Computed values

Sc4In3Al in No. 229 by DFT-r2SCAN (remark: the magnetic order is undecided) -> maximum atomic magnetic moment μ_max 0.15 μB, μ_0M 0.00 T, spin polarization ratio at the Fermi energy (absolute value) 0.00 %, FM stabilisation energy against the most favourable competing order -1 meV per magnetic atom
Lu6In5BO18 in No. 8 by r2SCANh -> formation energy -2.83 eV per atom